First-principles data

We ran PET-OMAD-S (machine-learned potential) on HgCd$_3$S$_3$Se (R3m) and found that its shear modulus (Hill average) is 15.88 GPa, its Young's modulus (Hill average) is 43.61 GPa, its elastic constant C11 is 84.64 GPa, its elastic constant C12 is 46.77 GPa, its elastic constant C13 is 41.40 GPa and its elastic constant C33 is 88.97 GPa.
We ran PET-OMat-S (machine-learned potential) on Al4NP3 (Cm) and found that its transverse speed of sound in a polycrystal is 4.584 km/s and its elastic Debye temperature is 581.1 K.
We ran DFT-r2SCAN on SrCaMgN$_6$C$_6$O$_6$ (R3) and found that its formation energy is -1.32 eV/atom.
We ran DFT-PBEsol on HfPtCuIn (F$\bar{4}$3m) (remark: without LO-TO splitting) and found that its highest zone-center phonon frequency is 157 cm-1.